We ran r2SCAN+rVV10 on MoCl5 adsorbed on a full inhibitor layer of acetylacetone (enol) (bound by Hacac → C5H7O2* + ½ H2; 3.3 per nm²), less one molecule per cell, on bare Mo(110) surface (1.54 nm² supercell) (remark: not checked against measurements) and found that its molecular adsorption energy (negative if bound) is -3.76 eV.

When a Zr atom (in Cl2H2NZr; bonded to N and 2 Cl, and to 2 O of the surface) of the adsorbed product of the step O-ZrCl3* + NH3 → O-ZrCl2(NH2)* + HCl (earlier: ZrCl4 binds at O-H and loses Cl as HCl) on α-cristobalite SiO2(101) with 4.9 single silanols per nm² (coverage 0.61 per nm²) is calculated with HSE06 ΔSCF on r2SCAN+rVV10 geometries (remark: not checked against measurements; the product may have lower forms; less sure for a transition metal in a compound), the core-level Zr 3d5/2 binding-energy shift (relative to Zr bonded to 4 Cl in gaseous ZrCl4) is -1.13 eV.

When an O atom (neighbours Ga at 1.86 Å (which has 3 O), Ga at 1.86 Å (5 O), Ga at 2.00 Å (6 O); 2.69 Å from the defect) at an O vacancy (charge +1; the missing O was bonded to 3 Ga; nearest metals Ga at 1.7 Å, Ga at 1.9 Å, Ga at 2.1 Å, Ga at 2.8 Å and Zn at 3.1 Å) in amorphous oxide of Ga and Zn in the atomic ratio 5:1 is calculated with HSE06 on r2SCAN geometries (remark: not checked against measurements; a learned potential made the glass; this form is never the stable one in HSE06), the isotropic ¹⁷O hyperfine coupling is -53.7 MHz, the principal ¹⁷O hyperfine value (smallest in size) is -46.7 MHz, the principal ¹⁷O hyperfine value (middle in size) is -47.1 MHz and the principal ¹⁷O hyperfine value (largest in size) is -67.3 MHz.

When the hydrogen–iron neutral-atom pair in isolation (for the lowest state found, signed by the polarity of the iron end) is calculated with scalar-relativistic r2SCAN, the dipole moment (0.25 Å apart) is 0.27 D, the dipole moment (0.3 Å apart) is 0.36 D, the dipole moment (0.35 Å apart) is 0.45 D, the dipole moment (0.4 Å apart) is 0.55 D, the dipole moment (0.45 Å apart) is 0.64 D and the dipole moment (0.5 Å apart) is 1.08 D.

When a free-standing (100) film of 6 cation layers cut from monoclinic (P21/c) HfO2 (with 2 NH3 taken up on each face per 27 Å² cell) is calculated with one-shot HSE06 on r2SCAN+rVV10 orbitals and geometries (remark: not checked against measurements; sensitive to the arrangement of H), the change in ionisation energy from the bare film (from the bulk band edge, mean of both faces) is -3.49 eV.

When (cyclopentadienyl)tris(dimethylamido)hafnium adsorbed on a full inhibitor layer of acetic acid (bound by AcOH → C2H3O2* + ½ H2; 6.7 per nm²) on bare Cu(111) surface (lateral cell area 1.48 nm², under 10 Pa of gas) is calculated with transition-state theory on optB88-vdW//r2SCAN+rVV10 (remark: not checked against measurements; with estimated vibrations), the log10 of the equilibrium fractional coverage by the intact molecule, ignoring reactions (250 °C) is -8.7.

When a Ga atom (bonded to 5 O; 3.15 Å from the defect) at interstitial H (charge -1; as H on metal; nearest metals In at 1.8 Å, Ga at 1.8 Å, Zn at 2.8 Å, Ga at 3.0 Å and In at 3.1 Å) in amorphous In-Ga-Zn oxide (In:Ga:Zn = 2:3:1) is calculated with LAK on r2SCAN geometries (remark: such values missed their lab check; a learned potential made the glass; usually not the lowest form at this charge; the sign means little, as η is near 1), the quadrupole coupling C_Q of ⁷¹Ga is -14.4 MHz.

We ran rev-vdW-DF2//r2SCAN+rVV10 on the reaction Zn* + 2 F* + 2 HBr(g) → Zn vacancy + ZnBr2(g) + 2 HF(g) at a top Zn atom (originally bonded to 4 F and 1 O) on fluorinated wurtzite ZnO(10-10), with 11.9 F per nm² (1.34 nm² cell) (remark: r2SCAN+rVV10 missed its lab check on which materials etch; the surface is metastable, as it has a lower form) and found that its overall reaction energy per atom removed is 0.68 eV.

When gaseous nPrCOOH (name: butyric acid) is calculated with binary-encounter-Bethe (BEB) theory on Hartree-Fock orbitals with an ωB97M-V threshold (remark: not checked against measurements), the total electron-impact ionization cross section at 12 eV is 0.113 Å², the total electron-impact ionization cross section at 15 eV is 0.759 Å², the total electron-impact ionization cross section at 20 eV is 2.99 Å², the total electron-impact ionization cross section at 30 eV is 6.99 Å², the total electron-impact ionization cross section at 50 eV is 10.8 Å² and the total electron-impact ionization cross section at 70 eV is 12.0 Å².

When gas-phase dissociative attachment (e + SnCl₂(NH₂) → NH₂⁻ + SnCl₂) is calculated with CCSD(T)//ωB97X-D3(BJ) (remark: not checked against measurements), the thermochemical threshold energy at 0 K is 0.51 eV.

When the etch step *NbF2 + *F → NbF3(g) (the Nb is an adatom, and takes F from the terrace) on Nb(110) bearing 7.3 terrace F per nm² (1.23 nm² surface cell) is calculated with r2SCAN+rVV10, the zero-point correction to the activation barrier is -0.02 eV.

We ran r2SCAN+rVV10 on the reaction O-H* + Ru(EtCp)2 → O-Ru(EtCp)* + EtCpH (Ru(EtCp)2 = bis(ethylcyclopentadienyl)ruthenium) at a full inhibitor layer of (dimethylamino)trimethylsilane (bound by SiMe3(NMe2) + H* → SiC3H9* + C2H7N; 2.7 per nm²) on amorphous Al₂O₃ surface with an OH density of 7.2 nm⁻² (1.11 nm² supercell) (remark: not checked against measurements; a higher saddle may lie on the way; from a constrained structure, not a true saddle; one patch of a glass that a learned potential made; the slab has a lower form) and found that its transition-state energy (relative to the separated reactants) is 2.77 eV, its activation barrier (from the adsorbed state) is 3.53 eV and its shift of the transition-state energy by the inhibitor (inhibited less uninhibited surface, each at its best site) is 1.90 eV.

We ran r2SCAN + T-matrix and Boltzmann transport on a substitutional tungsten atom (WC) in carbon (Fd3̄m, #227) (neutral defect with 2 unpaired electrons, concentration 1 × 10²⁰ cm⁻³) (remark: this method missed its lab check; leaves out scattering by the defect's spin or reorientation) and found that its lattice thermal conductivity at 200 K is 443 W/(m K), its lattice thermal conductivity at 400 K is 397 W/(m K) and its lattice thermal conductivity at 600 K is 372 W/(m K).

We ran HSE06 (partly with r2SCAN force constants) + T-matrix and Boltzmann transport on Rh on Ga's site in wurtzite GaN (P63mc) (charge +2, no free-carrier scattering, averaged over directions) (remark: the same calculation in r2SCAN missed its lab check on dopants that give free carriers; the defect's scattering is probably a little low; from a small supercell, whose images affect the defect strongly) and found that its threshold defect concentration (lowering the lattice thermal conductivity at 300 K by 10%) is 8.8e+18 cm⁻³ and its threshold defect concentration (lowering the lattice thermal conductivity at 300 K by 50%) is 1.5e+20 cm⁻³.

When gaseous AlPhCl2 (name: dichloro(phenyl)aluminium) is calculated with ωB97M-V//ωB97X-D3(BJ), the C 2p share of the orbital emptied by vertical ionization is 98 % and the root-mean-square radius of the orbital emptied by vertical ionization is 1.8 Å.

We ran r2SCAN with a full core hole on the mean spectrum of 8 random O atoms in In-Ga-Zn oxide (amorphous, 2:2:1 metal atomic ratio) (melt-quench model no. 4, without defects, 1 eV smearing, energy calibration from the experimental ZnO peak position) (remark: such values missed their lab check; a learned potential made the glass) and found that its onset of the O K-edge absorption (where the cross-section reaches 0.25 Mb) is 531.75 eV, its centroid of the O K-edge absorption (over 528 to 548 eV) is 538.59 eV and its peak energy of the O K-edge absorption (the only peak) is 534.5 eV.

When a substitutional aluminum impurity at the lanthanum site (AlLa) in A-lanthanum(III) oxide (charge +1, spin 1/2, about Cs symmetry, nucleus: O with 5 La at 2.67 to 2.80 Å and 4 O at 2.96 to 3.01 Å, with the most spin) is calculated with HSE06, the principal ¹⁷O hyperfine value (smallest in size) is 83.7 MHz, the principal ¹⁷O hyperfine value (middle in size) is 84.3 MHz, the principal ¹⁷O hyperfine value (largest in size) is -293 MHz and the core-polarization part of the isotropic ¹⁷O hyperfine coupling is 108 MHz.

When columnar-ordered Sc-substituted wurtzite AlN (Sc on 16.7% of cation sites, filled columns parallel to the c axis) (Al₄₀Sc₈N₄₈ supercell, cell shape and volume relaxed to zero stress) is calculated with GGA-PBEsol, the lattice constant a is 3.188 Å and the lattice constant c is 4.991 Å.

When the reaction AlCpI* → AlI* + (Cp)* on Al/Ni-terminated NiAl(110) is calculated with optB88-vdW//rev-vdW-DF2 (remark: the same calculation in rev-vdW-DF2 missed its lab check; the saddle has no imaginary mode on a rigid slab), the activation barrier from the adsorbed reactant is 0.77 eV.

When CH2CHC adsorbed on Ni-terminated δ-Ni2Si(100) (axes b < a < c) is calculated with rev-vdW-DF2, the net Bader charge on the adsorbate is -1.00 e, the work function change on adsorption (one adsorbate per 1.05 nm²) is -0.39 eV and the highest harmonic wavenumber of the adsorbate is 3127 cm-1.

When Al/F co-substituted polar orthorhombic ZrO₂, Al at 12.5% of the cation sublattice and F at 6.25% of the anion sublattice (zero stress, single Zr₂₈Al₄O₆₀F₄ SQS, lowest-energy unconstrained switching path found, 32 f.u. reversed) is calculated with HSE06 on r2SCAN+rVV10 geometries (remark: the polar phase is strongly distorted; a more distorted form of the stress-free polar phase is lower), the calculated band gap (at the transition state) is 5.60 eV.

When NH₂ on β-Ga₂O₃(010) with a fluorinated surface of 2.9 terminal and 8.7 bridging F per nm² (non-dissociative adsorption, θ = 0.73 nm⁻²) is calculated with r2SCAN+rVV10 (remark: the surface is metastable, as it has a lower form), the net Bader charge on the adsorbate is 0.17 e, the vacuum level shift on adsorption is -0.69 eV and the magnitude of the adsorbate's Hirshfeld spin moment is 0.94 μB.

We ran transition-state theory on RPBE//r2SCAN+rVV10 on the etch step (*Si)2(*SiH)GeF + HF(g) → (*Si)(*SiH)GeF2 + *SiH (HF breaking the Ge-Si back bond; Ge in place of the reacting Si atom) on Si(100)-(2×1), with one H on each dimer atom (1.18 nm² cell) (remark: r2SCAN+rVV10 missed its lab check on barriers) and found that its log10 of the rate of crossing the barrier in s⁻¹ (from the gas at 1 Torr, per free site, 25 °C) is -22.9, its log10 of the rate of crossing the barrier in s⁻¹ (from the gas at 1 Torr, per free site, 250 °C) is -11.8, its log10 of the rate of crossing the barrier in s⁻¹ (from the gas at 1 Torr, per free site, 600 °C) is -5.7 and its log10 of the rate constant of crossing the barrier in s⁻¹ (from the adsorbed state, 25 °C) is -15.7.

We ran BEEF-vdW on rescaled rev-vdW-DF2 geometries on B substituting for one Ru atom in the first layer of the Ru(0001) surface (remark: the same calculation in rev-vdW-DF2 missed its lab check on pure metals) and found that its substitution energy (B taken from gaseous BH3 minus 3/2 H2, Ru returned to solid Ru) is -0.25 eV and its segregation energy (from the like site 4.2 Å deep, negative if this site is favored) is -1.38 eV.